Within r²SCAN+rVV10, Cu2WS4 in P-42m is found to have a magnetic moment of 0.00 μB per atom.
Ba3 S7 Zr2 in I4/mmm was studied in r²SCAN+rVV10, where its static dielectric constant equals 50.0.
ZrTe2Se in P21/m was studied in r²SCAN+D4, where its reflectance at 633 nm equals 45 % and its share of sunlight that a flat surface absorbs equals 58 %.
Within DD-r²SCANH with spin-orbit coupling, Na1 P1 Sr1 in P-62m is found to have an excess of the least direct gap over the band gap by DD-r2SCANH of 0.00 eV.
Within r²SCAN+rVV10, Li11Si6As5Te22 in C2 is found to have a density of 4.78 g/cm³, an energy above competing phases of 51 meV/atom and a cohesive energy of 3.10 eV/atom.
Within evGW0 from PBE, CuSi2P3 in Cc is found to have a least direct gap by evGW0 of 0.88 eV.
Mo1 Se6 W2 in P-62m was studied in r²SCAN, averaged at 300 K, where its mean hole mass equals 1.04 mₑ.
Hf1 Hg1 O3 in R-3c was studied in DFT (r2SCAN), where its magnetic moment equals 0.00 μB per atom.